First-principles data

With r²SCAN, we obtain for magnesium replacing titanium neighboring niobium replacing titanium (MgTi–NbTi) in tetragonal TiSrO3 (charge -1, atom: O with 1 Nb at 1.90 Å, 1 Mg at 2.01 Å and 4 Sr at 2.64 to 2.94 Å, 1.9 Å from the defect) a net Bader charge on O in the ground state of -1.33 e and an O Bader charge variation ΔQ with respect to the perfect lattice of -0.02 e.
With rev-vdW-DF2, we obtain for the band of the Si-N stretch of NH2 bonded to Si (mixed with the motion of the slab's own bonds; 6 modes per cell) at the reacting site before the step N-H* + HfBr4 → N-HfBr3* + HBr on β-Si3N4(0001) with 6.0 NH2 and 6.0 NH per nm² (1.5 nm² cell) (remark: not checked against measurements) an out-of-plane IR intensity per cell of 120 km/mol.